Simulation summary

## clean Mo(110) surface, surface Mo atom (bonded to H and 10 Mo, and to C of the adsorbate; level with the adsorbate-free surface's top heavy atom) beside intact adsorbed CoCp2, at a coverage of 0.89/nm²
r2SCAN ΔSCF on r2SCAN+rVV10 geometries results
remark: its lab check passed, but had no case like this; partly dissociated, with a bond stretched by over 18%
binding energy E_b of the molybdenum 3d5/2 level with respect to the Fermi energy after calibration to one experimental line: 227.75 eV
Mo 3d5/2 relative binding energy (substrate line set to zero): -0.14 eV
initial-state term of ΔE_B(Mo 3d5/2) relative to the substrate line: -0.08 eV
final-state (screening) contribution to the Mo 3d5/2 binding energy shift from the substrate line: -0.06 eV